- Mg2ZnS3 (Cc): r2SCAN meta-GGA density 2.69 g cm⁻³, formation energy with respect to competing phases 31 meV per atom, energy of cohesion 3.71 eV atom⁻¹
- Ta4MoC4 (P3m1): r2SCAN meta-GGA magnetization M 0.0 μB/atom